* Ba2SiSe4 (P21/m), Tm(Ba) defect, Wyckoff position 2e at (0.21, 0.25, 0.04): r²SCAN+rVV10 with HSE06 band edges non-4f unpaired-electron count for net charge +1 0.00, non-4f unpaired-electron count for net charge 0 1, non-4f unpaired-electron count for net charge -1 0.00, non-4f unpaired-electron count for net charge -3 0.00
* KCaBe2B2O6F (P-31c), (0001) surface, outermost layer KF, subsurface Be, from the bulk band edges: HSE06 VBM depth below vacuum 5.56 eV
* GaMg2PN4 (Pmn21), Li(Mg) defect, in the growth limit that most favours this defect: r²SCAN with HSE06 band edges (remark: further charges may be stable) formation energy (charge 0, Fermi level at VBM) 1.75 eV, formation energy (charge -1, Fermi level at VBM) 2.75 eV
* 33R-carborundum, (10-11) surface, outermost layer SiC, subsurface SiC and SiC, from the bulk band edges: r2SCAN VBM depth below vacuum 6.00 eV [experiment: SiC (phase not stated): ionisation energy 6.5 eV (approximate value)]
* ScSAt (Pmmn): HSE06 computed monolayer band gap 2.38 eV
* Bi2Pd2Ba (P21/m), (100) surface, outermost layer Pd, subsurface BaPdBi: r²SCAN+rVV10 directionally averaged tensile surface stress 1.2 N/m
* Na2VO8P2 (P21/c), (100) surface, outermost layer O (out of NaO), subsurface Na (out of NaO) and OP: r²SCAN+U surface formation energy 0.58 J m-2
* GaBaF5 (P212121), Zn(Ga) defect: r²SCAN with HSE06 band edges (remark: further charges may be stable; Its formation energy is below zero at every Fermi level, so either the crystal takes up this defect in bulk, or a competing phase that would limit it isn't listed) PL FWHM (300 K, electron capture, initial charge 0) 0.82 eV
* pyrite-type zinc diselenide, (110) surface, outermost layer Se, subsurface Zn2Se2, from the bulk band edges: r2SCAN electron affinity (EA) 4.05 eV
* InBi2AgS5 (Cmc21), N(S) defect, lattice site 4a (0 0.15 0.92), growth environment most favourable for its incorporation: r²SCAN with HSE06 band edges (remark: further charges may be stable) defect formation energy E^f for a mid-gap Fermi level 2.51 eV
* Pb0.756Zn0.244Se (Fm-3m), random alloy: r²SCAN+rVV10 (remark: The cell didn't keep the structure that is given, since its atoms moved up to 1.0 Å from their sites, so its values are those of a distorted form) mean atomic volume 27.5 Å³/atom
* Ba2YRu0.5Ir0.5O6 (Fm-3m), random alloy: r2SCAN ΔEf -2.69 eV atom⁻¹